First-principles data

At the transition-state theory on optB88-vdW//r²SCAN+rVV10 level, the reaction Ru(acac)3 → Ru(acac)2* + acac* (Ru(acac)3 = tris(acetylacetonato)ruthenium) at a full inhibitor layer of aniline (bound by aniline → C6H6N* + ½ H2; 1.9 per nm²) on Ru (0001), bare (at a gas pressure of 10 Pa, in a 1.57 nm² simulation cell) (remark: not checked against measurements; an unconfirmed saddle; its electronic state is in doubt; the product can fall back, so it assumes a further step that takes 1 s; with estimated vibrations) shows a log10(r_net / s⁻¹) per site at 150 °C, competing reactions neglected of -14.1, a log10(r_net / s⁻¹) per site at 250 °C, competing reactions neglected of -14.9 and a log10(r_net / s⁻¹) per site at 350 °C, competing reactions neglected of -15.5. According to rev-vdW-DF2//r²SCAN+rVV10, the reaction O-H* + HfCpCl3 → O-HfCl3* + CpH (HfCpCl3 = trichloro(cyclopentadienyl)hafnium) at a full inhibitor layer of butanethiol (bound by BuSH + OH* → C4H9S* + H2O; 3.3 per nm²) on a-HfO2 with a surface OH coverage of 6.7 per nm² (1.19 nm² periodic slab model) (remark: not checked against measurements; a surface atom is drawn up, over an unknown barrier; one patch of a glass that a learned potential made) has an adsorbed-product state energy with respect to the isolated reactants of 0.39 eV. According to transition-state theory on optB88-vdW//r²SCAN+rVV10, MoCl5 adsorbed on a full inhibitor layer of 1,3-diisopropylimidazol-2-ylidene (bound by IiPr → C9H15N2* + ½ H2; 1.7 per nm²) on bare TiN(100) slab (1.78 nm² periodic slab model) (remark: not checked against measurements; its electronic state is in doubt; with estimated vibrations) has an Arrhenius desorption activation energy of the intact molecule at 400 °C of 3.61 eV, a log10 of the rate coefficient for molecular desorption in s⁻¹ at 250 °C of -16.1, a log10 of the rate coefficient for molecular desorption in s⁻¹ at 400 °C of -8.3 and a log10 of the rate coefficient for molecular desorption in s⁻¹ at 550 °C of -3.4. At the rev-vdW-DF2//r²SCAN+rVV10 level, the reaction Cl* + Hf(MeCp)2Me(OMe) → OMe* + Hf(MeCp)2MeCl (Hf(MeCp)2Me(OMe) = methoxo(methyl)bis(methylcyclopentadienyl)hafnium) on α-cristobalite SiO2(101) slab terminated with chlorine at 4.9 atoms/nm² (1.63 nm² periodic slab model) (remark: r2SCAN+rVV10 missed its lab check on barriers; a higher saddle may lie on the way; an unconfirmed saddle) shows a ΔE‡ (from the adsorbed state) of 0.91 eV and an ETS − E(separated reactants) of 0.34 eV. At the transition-state theory on r²SCAN+rVV10 level, MoCl5 adsorbed on bare Cu(110) (1.08 nm² cell) shows an Arrhenius desorption activation energy of the intact molecule at 250 °C of 5.11 eV, a log10 A (s⁻¹), molecular desorption, 250 °C of 18.1, a log10 of the rate coefficient for molecular desorption in s⁻¹ at 150 °C of -42.8, a log10 of the rate coefficient for molecular desorption in s⁻¹ at 250 °C of -31.2, a log10 of the rate coefficient for molecular desorption in s⁻¹ at 350 °C of -23.3 and a log10 of the rate coefficient for molecular desorption in s⁻¹ at 450 °C of -17.6. At the transition-state theory on r²SCAN+rVV10 level, the reaction [C4H9S]* + MoCl5 → Cl* + [C4H9S]MoCl4 at a full inhibitor layer of butanethiol (bound by BuSH → C4H9S* + ½ H2; 5.4 per nm²) on Pt (111), bare (at a gas pressure of 10 Pa, in a 1.67 nm² simulation cell) (remark: not checked against measurements; a lower path may exist; each molecule is taken to wait as the bound ion; from a constrained structure, not a true saddle; the adsorbed precursor is ionized, so this holds only at about one per cell; the top may be a constrained point on the way into the layer; with estimated vibrations) shows an Arrhenius parameter Ea for the rate constant from the adsorbed state at 400 °C of 1.94 eV, a log10 of the pre-exponential factor for the reaction from the adsorbed state in s⁻¹ at 400 °C of 11.9 and a log10 k_fwd (k_fwd in s⁻¹, adsorbed reactant) at 400 °C of -2.6. According to r²SCAN+rVV10, MoCl5 adsorbed on a full inhibitor layer of benzoic acid (bound by PhCOOH → C7H5O2* + ½ H2; 2.0 per nm²) on Mo (110), bare (1.54 nm² periodic slab model) has a shortest distance from the molecule's Cl to the surface's Mo of 2.50 Å, a Δz of the precursor's Mo from the undisturbed layer's top heavy atom, positive above it of 2.9 Å and a net Bader charge of the adsorbed molecule of -0.76 e. According to transition-state theory on optB88-vdW//r²SCAN+rVV10, dimethylbis(methylcyclopentadienyl)hafnium adsorbed on a full inhibitor layer of acetylacetone (enol) (bound by Hacac → C5H7O2* + ½ H2; 2.7 per nm²), less one molecule per cell, on W (110), bare (at a gas pressure of 10 Pa, in a 1.48 nm² simulation cell) (remark: not checked against measurements; with estimated vibrations) has a log10(θ) at adsorption-desorption equilibrium for the intact molecule, 250 °C, reactions ignored of -1.4.